DFT results

formula & space group & system & functional & remark & result \\
\hline
intermetallic NpPt & Cmcm, no. 63 & (001)-plane biaxial strain: +3% & DFT-PBEsol & - & electronic DOS in a window of about ±0.2 eV centered on the Fermi energy 3.972 states/eV per atom; avg. Fermi velocity vF 0.980 10⁵ m/s; degree of spin polarisation around EF 84.89 %; maximum spin magnetic moment on a single atom 3.414 μ_B; mean in-plane normal stress in the tension-positive convention 2.506 GPa \\
intermetallic FeCo10Ni & Pmm2, no. 25 & pressurized to 20 GPa & DFT-PBEsol & - & electronic DOS in a window of about ±0.4 eV centered on the Fermi energy 1.147 states/eV per atom; degree of spin polarisation around EF -14.72 %; maximum spin magnetic moment on a single atom 1.974 μ_B \\
Ti4Mn2Rh4Au2Al3Ga & Fmm2 & -1.5% uniaxial strain along [010] & DFT-HSE06 & - & electronic DOS in a window of about ±0.4 eV centered on the Fermi energy 0.266 states/eV per atom \\
strontium lutetium indium telluride (Sr2LuInTe4) & P2/m, no. 10 & pressurized to 2 GPa & HSE12s & doubtful: so small a gap may close between the k-points & calculated VBM–CBM gap 0.02 eV \\
intermetallic HfScIr2 & Fm-3m, no. 225 & - & DFT-HSE06 & doubtful: the cell is unstable against strain in DFT & C11 34.32 GPa; C12 284.6 GPa; C44 90.28 GPa \\
W2Co2Ni3 & Cmmm & - & EAM (force field) & - & volume 12.7 A^3/atom \\
Pb2SBr2 & R-3m & - & r2SCAN+rVV10 & - & lattice parameter along the a axis 4.286 Å; lattice parameter c 29.52 Å; density 6.431 g/cm3; average nearest-neighbor distance 3.009 Å \\
InGa6N4As3 & R3m, no. 160 & - & DFT-PBEsol & - & electronic DOS in a window of about ±0.4 eV centered on the Fermi energy 0.123 states/eV per atom \\